Simulation summary

Crystal; Space group; Case; Method; Result
Hf2SSe2Te; P3m1; at 0.5 GPa; r²SCAN+rVV10; density of states within about 0.2 eV of the Fermi energy 0.167 states/eV per atom
TaGaF₅; Immm, No. 71; -; rev-vdW-DF2; density of states within about 0.2 eV of the Fermi energy 0.668 states/eV per atom
Ti₂Ni₂GeSi₃; Pm, No. 6; +1% biaxial strain in the (001) plane; DFT (PBE); "density of states within about 0.2 eV of the Fermi energy 0.639 states/eV per atom; E_strained − E_unstrained 1.694 meV/atom; mean in-plane stress σ∥ (positive = tensile) 1.902 GPa"
SnCdTeSe; C2, No. 5; -; WC; density of states within about 0.2 eV of the Fermi energy 0.220 states/eV per atom
ZrTaVSi₆; P2, No. 3; +1.5% uniaxial strain along [010]; DFT (PBE); "density of states within about 0.2 eV of the Fermi energy 0.292 states/eV per atom; E_strained − E_unstrained 3.854 meV/atom; tension-positive uniaxial stress 5.641 GPa"
NaP; P4/mmm, No. 123; -; PW91; density of states within about 0.2 eV of the Fermi energy 0.266 states/eV per atom
Mo₂Pt₃Pd; Pmm2, No. 25; -; DFT (PBE); density of states within about 0.2 eV of the Fermi energy 0.621 states/eV per atom
HfTiCN; R3m; on the lattice of HfZrCN; r2SCAN meta-GGA; "density of states within about 0.2 eV of the Fermi energy 0.342 states/eV per atom; average band velocity magnitude at EF 5.969 10⁵ m/s"
1T-RhTe2; P-3m1; +2.4% biaxial strain in the (0001) plane, other dimensions held; DFT (PBE); "density of states within about 0.2 eV of the Fermi energy 0.563 states/eV per atom; average band velocity magnitude at EF 6.011 10⁵ m/s; E_strained − E_unstrained 13.05 meV/atom; mean in-plane stress σ∥ (positive = tensile) 2.968 GPa"
Sr₂SbNbO₆; P4/mmm, No. 123; -; DFT (PBEsol); density of states within about 0.2 eV of the Fermi energy 0.179 states/eV per atom
InGaNAs; R3m, No. 160; -3% uniaxial strain along [11-20]; DFT (PBEsol); "density of states within about 0.2 eV of the Fermi energy 0.329 states/eV per atom; E_strained − E_unstrained 3.189 meV/atom; tension-positive uniaxial stress -1.627 GPa"
Sc₂AlP₃; P-6m2, No. 187; on the lattice of Sc2AlAs3; DFT (PBEsol); density of states within about 0.2 eV of the Fermi energy 0.188 states/eV per atom